Calculations on UNi2Si2 (I4/mmm) with DFT (r2SCAN) yield a mean Bader charge (U) of 1.61 e, a mean Bader charge (Ni) of -0.59 e and a mean Bader charge (Si) of -0.21 e.

Calculations on BaCaPtAl (R3m) with r2SCAN+rVV10 yield a mean Bader basin volume (Ba) of 40.8 Å³, a mean Bader basin volume (Ca) of 29.4 Å³, a mean Bader basin volume (Pt) of 45.2 Å³ and a mean Bader basin volume (Al) of 15.3 Å³.

Calculations on La3B2N5 (P21/c) with DFT (r2SCAN) yield a nearest neighbours (B–N) of 1.42 Å and a nearest neighbours (La–N) of 2.43 Å.

Calculations on Sc3Rh3Ga8 (Immm) with DFT (r2SCAN) yield a nearest neighbours (Ga–Ga) of 2.44 Å, a nearest neighbours (Rh–Ga) of 2.52 Å, a nearest neighbours (Sc–Rh) of 2.85 Å and a nearest neighbours (Sc–Ga) of 2.93 Å.

Calculations on Rh6Ir2Pt (C2/m) with DFT (r2SCAN) yield an interband ε2 (0.5 eV) of 176, an interband ε2 (0.75 eV) of 82, an interband ε2 (1 eV) of 59, an interband ε2 (1.25 eV) of 52, an interband ε2 (1.5 eV) of 46 and an interband ε2 (2 eV) of 32.

Calculations on Cr7Se8 (C2/m) with DFT (r2SCAN) yield a states at the Fermi level per eV per atom of its element (Cr 3d) of 0.48 and a states at the Fermi level per eV per atom of its element (Se 4p) of 0.19.

Calculations on LiPtIO6 (P-31c) with DFT (r2SCAN) yield an electron mass (in the ab plane) of 1.8 m_e and an electron mass (along c) of 2.2 m_e.

Calculations on PdRuTe4 (P21/c) with DFT (r2SCAN) yield a states at Fermi level with spin-orbit coupling of 0.71 per eV per atom.

With DFT (r2SCAN), we obtain for MgPt2 (I41/amd) a field gradient Vzz (Mg) of -0.61 ×10²¹ V/m², a field gradient's asymmetry (Mg) of 0.52, a quadrupole coupling size (Mg) of 2.94 MHz and a highest NQR line (Mg) of 0.843 MHz.

With DFT (r2SCAN), we obtain for LaGe3 (P63/mmc) a resistivity times mean free path along worst axis of 25.5 ×10⁻¹⁶ Ω m².

With DFT (r2SCAN), we obtain for La3Rh2Sn4 (C2/m) a permittivity at 633 nm (ε1) of 3.2 and a permittivity at 633 nm (ε2) of 16.

With r2SCAN+rVV10, we obtain for BaAgCmSe3 (Cmcm) a sizes of spin moments (with spin-orbit coupling, Cm) of 6.58 μB.